First-principles data

Calculations on the band of the bend of OH bonded to Si (mixed with the motion of the slab's own bonds; the higher in wavenumber of 2 such; one mode per cell) at the reacting site before the step O-H* + Si2Cl6 → O-Si(SiCl3)Cl2* + HCl (SiCl3 = trichlorosilyl) on a-SiO2 (4.1 OH/nm²) (1.5 nm² cell) with PBEsol (remark: such values missed their lab check in r2SCAN+rVV10; one small patch, and a learned potential made the glass; less sure, as it couples to atoms that were held) yield a harmonic wavenumber of 852 cm-1.